{"compound": "CuPd2Cl6", "space_group": "#12", "method": "r2SCAN+rVV10", "magnetic moment per atom [μB/atom]": 0.00}
{"compound": "lanthanum oxide", "space_group": "#166", "method": "r2SCAN", "magnetic moment per atom [μB/atom]": 0.00}
{"compound": "Cu2OCl2", "space_group": "#70", "method": "r2SCAN+rVV10", "magnetic moment per atom [μB/atom]": 0.00}
{"compound": "AuRhTeBr2", "space_group": "#11", "method": "r2SCAN+rVV10", "magnetic moment per atom [μB/atom]": 0.00}
{"compound": "molybdenum dinitride", "space_group": "#227", "method": "r2SCAN", "magnetic moment per atom [μB/atom]": 0.00}
{"compound": "ZrVSb", "space_group": "#129", "method": "r2SCAN", "magnetic moment per atom [μB/atom]": 0.00}
{"compound": "NaCuSe", "space_group": "#216", "method": "HSE06", "magnetic moment per atom [μB/atom]": 0.00}
{"compound": "NbRuAs", "space_group": "#216", "method": "r2SCAN", "magnetic moment per atom [μB/atom]": 0.00}
{"compound": "TlGdTe2", "space_group": "#166", "method": "r2SCAN", "magnetic moment per atom [μB/atom]": 0.00}
{"compound": "LiYSe2", "space_group": "#166", "method": "r2SCAN", "magnetic moment per atom [μB/atom]": 0.00}
{"compound": "β-BaVSi2O7", "method": "r2SCAN+U", "magnetic moment per atom [μB/atom]": 0.00}
{"compound": "NaYSF2", "space_group": "#99", "method": "r2SCAN", "magnetic moment per atom [μB/atom]": 0.00}
{"compound": "Gd2Cr2C3", "space_group": "#12", "method": "r2SCAN", "remark": "the magnetic order is undecided", "magnetic moment per atom [μB/atom]": 0.06}
{"compound": "CsCuF6", "space_group": "#166", "method": "r2SCAN", "magnetic moment per atom [μB/atom]": 0.00}
{"compound": "UTa3C2N2", "space_group": "#194", "method": "r2SCAN", "remark": "the magnetic order is undecided", "magnetic moment per atom [μB/atom]": 0.32}
{"compound": "ZnTh2TiP2N8", "space_group": "C2", "method": "PBEsol", "magnetic moment per atom [μB/atom]": 0.00}